DFT results

According to EAM (force field), CoNi$_{2}$Al$_{2}$ (space group No. 139) (remark: doubtful: it relaxed to a cell whose proportions differ from the given one's by over 8%) has a softest optical mode frequency at q = 0 (negative if unstable) of 169.6 1/cm. According to r2SCAN, the (110) facet of In$_{2}$AlAs$_{3}$ (space group No. 36) (8.2 Å film) has an ionisation energy of 5.52 eV. According to HSE06, Cs$_{2}$CuAuCl$_{6}$ (space group No. 139) has an E$_{form}$ of -1.21 eV/atom. At the PET-OMAD-S (machine-learned potential) level, the (100) surface of Cd2SnGeAs4 (space group I-4) (12.0 Å film) shows a surface energy γ of 0.56 J/m^2. At the OFR2 level, EuCu$_{2}$Si$_{2}$ (space group No. 139) shows a magnetic moment of 1.34 Bohr magnetons per atom. According to r2SCAN, Mg$_{3}$WO$_{6}$ (space group No. 148) has a cell parameter a of 8.620 Å and a cell parameter along the c axis of 10.15 Å. At the r2SCAN level, the (100) facet of D022 TaNi$_{3}$ (7.2 Å film) shows a WF of 4.65 eV. According to r2SCAN, Cu$_{2}$AlGaSeTe$_{3}$ (space group No. 8) has an avg. distance from Ga to its 4 NNs of 2.616 Å and an avg. distance from Al to its 4 NNs of 2.586 Å. At the PBEsol level, substitutional tellurium on the arsenic site (TeAs) (site 7 of 7) in In$_{5}$Ga$_{2}$As$_{7}$ (space group No. 1) (1 in 14) (remark: doubtful) shows a substitution energy E$_{sub}$ of 0.34 eV. According to PBEsol, Rh$_{7}$Ni (space group No. 71) has a mean atomic volume of 13.2 Å³/atom. At the rVV10 level, Sn substituting for Ga (site 4 of 5) in In3Ga5Se8 (space group P3m1) (1 in 15) (remark: doubtful) shows a total magnetic moment per cell of 0.333 μB and a maximum local spin moment of 0.040 μB. At the r2SCAN level, a neutral vacancy on the fluorine sublattice (VF) (next to 2 Mn) in MgMn$_{2}$P$_{2}$O$_{8}$F$_{2}$ (space group No. 1) (30-atom cell, from the pure elements) (remark: doubtful: the cell isn't fully relaxed) shows an energy of formation of 3.58 eV.